- Cu₂ZnGeS₂Te₂ (No. 42), neutral Zn on the Te site (Zn_Te), 32-atom cell, chemical potentials of the pure elements: PET-OMAD-S (machine-learned potential) E_form 1.2 eV
- FeRh₄ZnPb₂ (No. 123): DFT (PBEsol) near-Fermi-level density of states (DOS, window half-width ≈ 0.4 eV) 0.693 states/eV per atom, DOS spin polarization near EF -52.82 %, largest local magnetic moment (spin contribution) 3.173 μB
- scandium oxyfluoride (ScOF) (No. 92), O-site Cl (Cl_O), x_Cl = 25%: DFT (LDA) (remark: doubtful: the moment doesn't fit the electron count, so bands are partly filled on this k-mesh) net μ_spin per cell 0.811 μB, largest local magnetic moment (spin contribution) 0.215 μB
- Mn2AlSi (P4/mmm), neutral Al vacancy, 32-atom cell: DFT (r2SCAN) average displacement of first-nearest-neighbor atoms away from the defect site -0.022 angstrom, maximum host-atom displacement Δr_max 0.169 angstrom
- Ag8Ge (I4/mmm): DFT (PBEsol) (remark: without LO-TO splitting) highest-frequency Γ mode without LO–TO splitting 154 cm-1
- MgIn₂ (No. 8), (010) facet, thickness t = 5.0 Å: DFT (PBEsol) (remark: doubtful) near-Fermi-level density of states (DOS, window half-width ≈ 0.2 eV) 0.346 states/eV per atom
- Ru₂Si (No. 12), (001) facet, thickness t = 10.8 Å: DFT (r2SCAN) average nearest-neighbor distance ⟨dNN⟩ 2.373 angstrom, vertical distance between the film's topmost and bottommost nuclei 8.991 angstrom, shortest interatomic distance 2.291 angstrom
- ordered In₀.₅Al₀.₅P₀.₅Sb₀.₅ (No. 156): PET-MAD-S 1.6 (machine-learned potential) formation energy from the elements -0.3 eV/atom